Simulation summary

Calculations on conduction electrons in AgCuHgSe4Si (I-4) with r²SCAN+SOC (remark: The undoped crystal's own electrons and holes change the coefficient by 10 μV/K or more up to 10¹⁸ per cm³ at 600 K and up to 10¹⁹ at 900 K, and the second set's often at heavier doping and lower temperature too. Those values hang on the gap, and on giving electrons and holes the same relaxation time. r2SCAN usually makes a gap too narrow. HSE06 gives these bands a gap of 0.80 eV) yield a Seebeck coefficient at 900 K (doping 1e+18 per cm³) of -105 μV/K, a Seebeck coefficient at 900 K (doping 1e+19 per cm³) of -129 μV/K and a Seebeck coefficient at 900 K (doping 1e+20 per cm³) of -131 μV/K. Calculations on conduction electrons in Ag2In2SeTe3 (C2) with r²SCAN+SOC (remark: The undoped crystal's own electrons and holes change the coefficient by 10 μV/K or more up to 10¹⁸ per cm³ at 900 K, and the second set's often at heavier doping and lower temperature too. Those values hang on the gap, and on giving electrons and holes the same relaxation time. r2SCAN usually makes a gap too narrow. HSE06 gives these bands a gap of 0.79 eV) yield a Seebeck coefficient at 600 K (doping 1e+18 per cm³) of -243 μV/K and a Seebeck coefficient at 600 K (doping 1e+19 per cm³) of -103 μV/K.